Simulation summary

DFT (PBEsol) gives SrCu3O4 (P4/mmm) a DOS near EF (about ±0.4 eV) of 0.318 states/eV per atom, a DOS spin polarization near EF of 17.53 % and a maximum site-projected spin moment of 0.405 μ_B.

optPBE-vdW gives Fe₂CoGaC (No. 10) a DOS near EF (about ±0.4 eV) of 0.998 states/eV per atom, a DOS spin polarization near EF of -31.56 % and a maximum site-projected spin moment of 1.096 μ_B.

HSE06 hybrid DFT gives the neutral point defect V_{O} (next to 2 Ta) in K₃ScTa₂O₉ (No. 164) (periodic cell with 30 atoms) a DOS near EF (about ±0.4 eV) of 0.292 states/eV per atom.

HSE06 hybrid DFT predicts that the point defect P_{C} (next to 6 Ta) in Ta₄VC₅ (No. 139) (1/25 substitution) (remark: doubtful: the cells may differ in a second way, such as a distortion that only some of them made, so their differences needn't come from the stated change) has a DOS near EF (about ±0.4 eV) of 0.306 states/eV per atom.

HSEsol gives the point defect As_{N} (site 2 of 4) in HfZr₄CN₄ (No. 107) (1/20 substitution) a DOS near EF (about ±0.4 eV) of 0.231 states/eV per atom.

optPBE-vdW predicts that the point defect Sb_{Ru} (site 1 of 2) in 9R-BaRuO₃ (No. 166) (1/6 substitution) has a DOS near EF (about ±0.4 eV) of 0.534 states/eV per atom.

HSE06 hybrid DFT gives the point defect Fe_{Ru} in TaRuP (No. 62) (1/8 substitution) a DOS near EF (about ±0.4 eV) of 0.197 states/eV per atom.

AM05 gives the neutral point defect V_{Pt} in Hf₃Pt₂NiAl₃ (No. 157) (periodic cell with 27 atoms) a DOS near EF (about ±0.4 eV) of 0.426 states/eV per atom.

HSE06 hybrid DFT predicts that CrAu₃ (No. 139) has a DOS near EF (about ±0.4 eV) of 0.202 states/eV per atom and a maximum site-projected spin moment of 4.086 μ_B.

vdW-DF-cx gives the point defect Ti_{Sc} in Li₂ScMnS₄ (No. 10) (1/4 substitution) a DOS near EF (about ±0.4 eV) of 0.250 states/eV per atom, a DOS spin polarization near EF of 72.22 %, a net spin magnetisation per cell of 16.93 μ_B and a maximum site-projected spin moment of 3.799 μ_B.

r2SCAN-L gives the neutral point defect V_{Al} (site 2 of 4) in Ca₃LaAl₈ (No. 160) (periodic cell with 48 atoms) a DOS near EF (about ±0.4 eV) of 0.515 states/eV per atom.

HSE06 hybrid DFT gives MnNiN2 (I-42d) a DOS near EF (about ±0.4 eV) of 0.530 states/eV per atom.

DFT (PBEsol) gives NiIn3 (P42/mnm) (remark: doubtful: the average over energy may be far from the value at the Fermi level itself, and can even change the other way) a DOS near EF (about ±0.4 eV) of 0.478 states/eV per atom.

HSE06 hybrid DFT gives UCo₂Si₂ (No. 69) a DOS near EF (about ±0.4 eV) of 0.355 states/eV per atom and a maximum site-projected spin moment of 1.954 μ_B.

DFT (PBEsol) gives a neutral Ti vacancy (4-fold site) in Ti6GeSi2 (P31m) (54-atom cell) a DOS near EF (about ±0.4 eV) of 0.780 states/eV per atom.

r2SCAN+rVV10 predicts that the neutral point defect V_{Mg} (next to 2 Mg and 6 Zn) in Mg₄Zn₃ (No. 148) (periodic cell with 28 atoms) has a DOS near EF (about ±0.4 eV) of 0.296 states/eV per atom.

r2SCAN meta-GGA gives the point defect Au_{Pt} in L12 Pt₃Sn (No. 221) (doped with 16.7% gold) a DOS near EF (about ±0.4 eV) of 0.423 states/eV per atom.

r2SCAN meta-GGA gives a neutral Ag vacancy (site 1 of 3) in Ba5Ag3 (Fmmm) (32-atom cell) a DOS near EF (about ±0.4 eV) of 1.011 states/eV per atom.

HSE06 hybrid DFT predicts that Cd substituting for Mn in L12 Mn3Ge (Pm-3m) (1 in 24) has a DOS near EF (about ±0.4 eV) of 0.524 states/eV per atom, a DOS spin polarization near EF of -54.70 %, a net spin magnetisation per cell of 87.46 μ_B and a maximum site-projected spin moment of 3.975 μ_B.

DFT-LDA gives Sc5AsTe5 (C2/m) a DOS near EF (about ±0.4 eV) of 0.419 states/eV per atom.

DFT (PBEsol) gives the point defect Si_{As} (12-fold site) in Ca₂Mg₅As₃N₂ (No. 139) (1/12 substitution) a DOS near EF (about ±0.4 eV) of 0.417 states/eV per atom.

optPBE-vdW predicts that Sn2Ge3 (C2/m) has a DOS near EF (about ±0.4 eV) of 0.114 states/eV per atom.

DFT (PBEsol) predicts that the neutral point defect V_{Nb} in NbPdCu₄ (No. 216) (periodic cell with 24 atoms) has a DOS near EF (about ±0.4 eV) of 0.480 states/eV per atom.

r2SCAN meta-GGA predicts that the neutral point defect Nᵢ in Yb₅Ag₃ (No. 69) (periodic cell with 32 atoms) has a DOS near EF (about ±0.4 eV) of 0.507 states/eV per atom.